DFT results

## AgAlHg$_{2}$Te$_{4}$ (space group I$\bar{4}$2m, No. 121), at 1.5 GPa
HSEsol results
calculated bandgap: 1.06 eV

## Ni3Ag3O4 (space group R-3m)
GGA-PBEsol results
calculated bandgap: 0.00 eV

## MgPt$_{2}$ScY (space group I$\bar{4}$m2, No. 119)
N12-SX results
calculated bandgap: 0.00 eV

## Cu$_{2}$Ni$_{3}$Y (space group P6/mmm, No. 191)
LDA results
calculated bandgap: 0.00 eV